LAK gives ErZnPb (space group F-43m) (biaxially strained by +3% in the (001) plane) (remark: not the ground state) a density of states N(E) averaged over approximately E_F ± 0.2 eV of 1.206 states/eV per atom, a mean Fermi speed of 2.629 10⁵ m/s, a spin polarization ratio near the Fermi energy of -60.25 % and a largest atomic spin magnetic moment of 2.573 μ_B.

r2SCAN+rVV10 gives TaW5 (space group P2/m) a density of states N(E) averaged over approximately E_F ± 0.2 eV of 0.335 states/eV per atom.

GGA-PBE gives CoNiGeSi (space group P21) (+2% biaxial strain in the (001) plane, other dimensions held) a density of states N(E) averaged over approximately E_F ± 0.2 eV of 0.478 states/eV per atom.

GGA-PBEsol gives RuCuAl4 (space group P4/mmm) a density of states N(E) averaged over approximately E_F ± 0.2 eV of 0.350 states/eV per atom.